| Formula | Theory | Remark | Cahill-Pohl lower limit to the thermal conductivity at 300 K [W/m-K] | Cahill–Pohl κ_min(T → ∞) [W/m-K] | Compressional wave velocity [km/s] | Transverse elastic wave velocity [km/s] |
|---|---|---|---|---|---|---|
| Si₂₃.₂Zr₉.₅Sr₆.₆Mg₂.₁O₂₆.₉N₃₁.₆ glass | r2SCAN+rVV10 | a learned potential made the glass | 1.1 | 1.3 | 6.43 | 3.51 |